First-principles data

1. Mg2ZnO3 (Immm), element: Zn, temperature: 2000, vacancies: 2: PET-MAD, by classical dynamics (remark: an upper limit) log10 of Zn's tracer diffusion coefficient (or its upper limit) at 2000 K with 2% of its sites empty, in dynamics under a universal potential -6.92 cm²/s, log10 of Zn's ionic conductivity (or its upper limit) at 2000 K with 2% of its sites empty, in dynamics under a universal potential -2.15 S/cm